PBEsol gives O2PtS2Sr2 (space group No. 44) (+1% [001] uniaxial strain) (remark: doubtful) an electronic density of states near the Fermi level (within about 0.2 eV) of 0.145 states/eV per atom.
PBEsol gives Pt6GeSi2 (space group P31m) (+1.5% biaxial strain in the (0001) plane) (remark: doubtful: the cell's symmetry or starting geometry may have kept it from a lower structure) an electronic density of states near the Fermi level (within about 0.2 eV) of 0.182 states/eV per atom, an E(ε) − E(0) of 2.638 meV per atom and a ⟨σ∥⟩ (tension positive) of 2.319 GPa.
PBE+SOC gives AlGeHPb (space group No. 156) (+3% [0001] uniaxial strain) an electronic density of states near the Fermi level (within about 0.2 eV) of 0.144 states/eV per atom.
LDA predicts that AlN4P3 (space group No. 25) has an electronic density of states near the Fermi level (within about 0.2 eV) of 0.280 states/eV per atom.